Simulation summary

| Compound | Case | Functional | Remark | ¹⁷O NMR quadrupolar coupling parameter C_Q [MHz] |
|---|---|---|---|---|
| amorphous InGaZnO4 | O atom (bonded to 1 In and 3 Zn; 3.35 Å from the defect) at interstitial H (charge +1; as a hydroxyl; nearest metals Zn at 2.3 Å, Zn at 2.6 Å, Zn at 2.6 Å, Zn at 2.7 Å and Ga at 2.8 Å) | LAK on r²SCAN geometries | such values missed their lab check; a learned potential made the glass | 3.26 |